Sr2Ca4TeSe5 (space group #5) by HSE06 -> lattice constant a 7.514 Å, lattice constant b 13.00 Å, lattice constant c 7.508 Å, density 4.123 g/cm³, mean distance to the nearest neighbour 3.010 Å, β of the conventional cell 109.6 °
Ti5Ir (space group #65) by LDA -> density of states within about 0.2 eV of the Fermi level 1.390 states/eV per atom
MgZnSSe (space group #25), under biaxial strain of +1% in the (001) plane by r2SCAN -> lattice constant a 4.022 Å, lattice constant b 4.056 Å, lattice constant c 5.603 Å, density 3.646 g/cm³, mean distance to the nearest neighbour 2.418 Å, shortest distance from Zn to its first shell of neighbours 2.381 Å
K2AuH5 (space group #107) by PBEsol+D3 -> computed smallest direct gap 1.602 eV
CsAgMgTe2 (space group #119), uniaxial [100] strain of +1.5% by PBEsol+D3(BJ)-ATM (remark: without LO-TO splitting) -> top optical phonon 260 cm⁻¹
Y2ZnIn (space group P4/mmm), -2.4% uniaxial strain along [001] by LAK -> volume 25.6 Å³ per atom
BaScCu2Si2 (space group P-3m1) by r2SCAN+SOC -> density of states within about 0.2 eV of the Fermi level 0.365 states/eV per atom
Tl2At3 (space group #141) by vdW-DF-cx (remark: doubtful: the k-mesh, or the interpolation on it, may be too coarse) -> density of states within about 0.2 eV of the Fermi level 0.124 states/eV per atom
Y2ZrScP2 (space group Immm), -0.8% biaxial strain in the (001) plane by PBEsol -> density of states within about 0.2 eV of the Fermi level 1.041 states/eV per atom, energy relative to the unstrained cell 1.568 meV/atom, mean in-plane stress, positive in tension -1.638 GPa
B2 PdIn by M06-SX -> computed band gap 0.00 eV [measured: band gap 0 eV (B2, a metal, no gap)]
Ta2PtCu3 (space group #166) by r2SCAN -> lowest optical phonon at the zone centre (negative if imaginary) 71.12 cm⁻¹
Ca5MgSe6 (space group #8) by PBEsol -> transverse speed of sound in a polycrystal 1.353 km/s, elastic Debye temperature 142.9 K
WVS2Se2 (space group #187) by MS-PBEl (remark: doubtful: it includes the strain energy of another functional's geometry) -> energy of formation -0.69 eV per atom
Ga2Al2AsSb3 (space group R3m) by PBEsol -> lowest optical phonon at the zone centre (negative if imaginary) 37.92 cm⁻¹
MoPt4 (space group #87) by PBEsol (remark: without LO-TO splitting) -> top optical phonon 177 cm⁻¹
LiInRuH6 (space group #149) by HSEsol+SOC -> computed band gap 2.65 eV
PbTi2SnO6 (space group #38), under biaxial strain of +3.6% in the (001) plane by r2SCAN -> lowest optical phonon at the zone centre (negative if imaginary) 54.42 cm⁻¹, mean electronic relative permittivity 6.272, long-wavelength refractive index (mean over directions) 2.505
AgMnO2 (space group #12), (100) plane strained biaxially by +2%, remaining dimensions unchanged by HISS (remark: not the ground state) -> largest spin moment on one atom 3.561 μB, energy relative to the unstrained cell 13.07 meV/atom, mean in-plane stress, positive in tension 7.952 GPa
AgAl7 (space group #10) by EAM (force field) -> shear modulus (Hill average) 26.84 GPa, Young's modulus (Hill average) 72.99 GPa, Poisson's ratio (Hill average) 0.360, longitudinal speed of sound in a polycrystal 5.757 km/s, transverse speed of sound in a polycrystal 2.692 km/s, elastic Debye temperature 353.5 K
Sr3InO (space group #221) by PET-OMAD-S (machine-learned potential) -> shear modulus (Hill average) 27.73 GPa, Young's modulus (Hill average) 68.44 GPa, elastic constant C11 69.91 GPa, elastic constant C12 29.35 GPa, elastic constant C44 34.20 GPa, Poisson's ratio (Hill average) 0.234
Pb2CdSe2Te (space group #164) by PBEsol -> bulk modulus 55 GPa
CdO (space group #225), under biaxial strain of +1.6% in the (001) plane by PBEsol -> lowest optical phonon at the zone centre (negative if imaginary) 214.1 cm⁻¹
K2NiF4-type Ca2SiO4 by PBEsol (remark: without LO-TO splitting) -> top optical phonon 737 cm⁻¹
In3Ga2P4Sb (space group #8), under +0.75% shear between [100] and [010] by r2SCAN (remark: without LO-TO splitting) -> top optical phonon 356 cm⁻¹
SrPbBr2Cl2 (space group #115) by r2SCAN -> highest zone-centre vibration of the computed cell 165.6 cm⁻¹
BaPtCu4 (space group #187) by TM -> volume 16.7 Å³ per atom
MgZn3S2Se2 (space group R3m) by HSE06 -> computed smallest direct gap 2.575 eV
BaZrN2 (space group #129) by r2SCAN -> bulk modulus 108 GPa
Na3VO8 (space group #121) by r2SCAN+D3(BJ) -> energy of formation -1.39 eV per atom
Ba2Cu (space group #139) by r2SCAN -> energy of formation 0.04 eV per atom
NbW2Mo9 (space group #71), under biaxial strain of +0.75% in the (010) plane by HISS -> density of states within about 0.4 eV of the Fermi level 0.389 states/eV per atom, energy relative to the unstrained cell 2.593 meV/atom, mean in-plane stress, positive in tension 3.656 GPa
BeHgSn2As4 (space group #121) by PET-MAD-S 1.6 (machine-learned potential) -> lowest optical phonon at the zone centre (negative if imaginary) 49.28 cm⁻¹